First-principles data

hydroxylated m-HfO2(-111) with terminal and bridging OH coverages of 2.3 and 2.3 nm⁻², O atom (bonded to C and Si, and to Hf of the surface; one of 2 alike) of intact adsorbed Si(OEt)4, at a coverage of 0.76/nm² / HSE06 ΔSCF on r²SCAN+rVV10 geometries (remark: not checked against measurements) / O 1s core-level shift (CLS) referenced to O bonded to C and Si in gas-phase tetraethoxysilane: -0.81 eV
MFM capacitor at 0 V (ferroelectric: tetragonal P4mm BaTiO3 (001), both electrodes: Ir (001)), 16 cation planes thick, ending in TiO2 below and BaO above, fcc Ir strained to fit the film, abrupt single-domain model, polarized away from the top interface / r²SCAN+rVV10 (remark: not checked against measurements) / strain normal to the interface at the film's mid-thickness, taking bulk with the same in-plane lattice as zero: -0.3 % / mean out-of-plane polar cation–anion displacement δ_z in the bulk crystal: 0.14 Å
atomic F adsorbed on Si0.5Ge0.5(100)-(2×1), with one Cl on each dimer atom, surface coverage 0.82 /nm² / r²SCAN+rVV10 (remark: not checked against measurements; one random arrangement of the alloy; a bond of the surface opens) / adsorption energy E_ads (negative = exothermic): -4.04 eV / adsorption energy using one-half the total energy of free F2 as the zero: -3.18 eV
the gas-phase dissociation Nb(SiH3)Cl4 → Nb(SiH3)Cl3 + Cl / r²SCAN-D4//ωB97X-D3(BJ) (remark: not checked against measurements) / D_0: 3.49 eV
neutral Cl atom interacting with a neutral Ru atom in vacuum, lowest-energy spin-unrestricted solution found / scalar-relativistic CCSD(T) (remark: unlike r2SCAN's) / net unpaired electron count at an internuclear distance of 1.3 Å: 1 / net unpaired electron count at an internuclear distance of 1.4 Å: 1
amorphous TiO2 with 4.1 OH per nm², reaction O-[C4H12NSi]* + Hf(NMe2)4 → O-Hf(NMe2)3* + [C4H12NSi]NMe2* (Hf(NMe2)4 = tetrakis(dimethylamido)hafnium) at a full inhibitor layer of bis(dimethylamino)dimethylsilane (bound by SiMe2(NMe2)2 + H* → SiC4H12N* + C2H7N; 2.0 per nm²), less one molecule per cell,, 1.46 nm² cell, gas at 10 Pa / transition-state theory on rev-vdW-DF2//r²SCAN+rVV10 (remark: not checked against measurements; from a constrained structure, not a true saddle; one patch of a glass that a learned potential made; the product can fall back, so it assumes a further step that takes 1 s; the true top may be higher; with estimated vibrations) / log10 of the net turnover frequency in s⁻¹ at 150 °C, neglecting competing reactions: -8.6 / log10 of the net turnover frequency in s⁻¹ at 250 °C, neglecting competing reactions: -9.7 / log10 of the net turnover frequency in s⁻¹ at 350 °C, neglecting competing reactions: -11.2
InGaZnO4 with an amorphous structure, In atom (bonded to 5 O; to 6 O without the defect; 2.37 Å from the defect) at an O vacancy (charge +2; the missing O was bonded to 3 In and 1 Ga; nearest metals In at 2.2 Å, Ga at 2.4 Å, In at 2.4 Å, In at 2.6 Å and Ga at 3.4 Å) / HSE06 on r²SCAN geometries (remark: such values missed their lab check, which had only other elements; a learned potential made the glass) / ¹¹⁵In C_Q: 116 MHz
gas-phase protolysis Ir(acac)(CO)2 + H2O2 → Ir(OOH)(CO)2 + Hacac, Hacac: acetylacetone (enol), acac: acetylacetonate / ωB97X-D3(BJ) / ΔS‡ (298 K, 1 bar, singlet path, vs. separated reactants): -164.2 J/(mol K) / vibrational zero-point component of Δ‡H on the singlet PES referenced to the separated reactants: -0.8 kJ/mol